DFT results

When the reaction MoOCl4* → MoOCl3* + Cl* on Mo(110) precovered with 8.0 Cl per nm² (1.12 nm² cell) is calculated with r2SCAN+rVV10//rev-vdW-DF2 (remark: the same calculation in rev-vdW-DF2 missed its lab check on clean surfaces' barriers; the layer rearranges into a higher form than its reference, and a lower one may exist; only an estimate, as no saddle converged), the reverse barrier height, E_b,rev, from products at infinite separation on the surface is 0.59 eV.
We ran RPBE//rev-vdW-DF2 on the elementary step CH3CH2OH(ad) → CH2CH2OH(ad) + H(ad) on acac-modified Ru(0001) (ligand density 2.5 nm⁻²) (1.59 nm² cell, acac: acetylacetonate) and found that its reverse barrier height, E_b,rev, from products at infinite separation on the surface is 0.95 eV.
We ran RPBE//rev-vdW-DF2 on CH3OH* dissociation to CH3O* + H* on CH2CHCH2/Ir(111) with 2.9 CH2CHCH2 species/nm² (supercell area of 1.03 nm²) and found that its reverse barrier height, E_b,rev, from products at infinite separation on the surface is 0.41 eV.